Task: estimate the HISS result for tetragonal W<sub>3</sub>CrTa<sub>4</sub>N<sub>4</sub> (No. 107) (ε<sub>biax</sub> = -1.5% in the (001) plane).
Answer: atomic volume 11.7 A^3/atom

Q: What does SevenNet-l3i5 (machine-learned potential) give for orthorhombic BiAg<sub>2</sub>AsSe<sub>4</sub> (No. 74) (at 1 gigapascals)?
A: The atomic volume is 23.3 A^3/atom.